{"formula": "pristine Cu(111) against a methylated amorphous SiO2 model of SiOCH bearing 2.8 Si-CH3 and 1.4 OH groups per nm²", "case": "initial uptake of bis(ethylcyclopentadienyl)ruthenium after the inhibitor hexanethiol (100 Pa; a layer with a one-molecule gap in each cell wherever it stays), precursor at 10 Pa", "xc": "transition-state theory on rev-vdW-DF2//r2SCAN+rVV10 (no better than guessing on published processes)", "remark": "this method missed its lab check on sticking probabilities; first steps on ideal surfaces, not a film's selectivity; one patch of a glass that a learned potential made; the limits are for a further step that takes 1 s or no time; the slab may have a lower form; this approach missed its lab check on selectivity; uptake on Cu(111) is rough; uptake on SiOCH may be too high", "lower limit of log10 r_uptake(Cu(111)) − log10 r_uptake(SiOCH) at 150 °C": -15.9, "upper limit of log10(R_Cu(111)/R_SiOCH) for uptake at 150 °C": -12.9}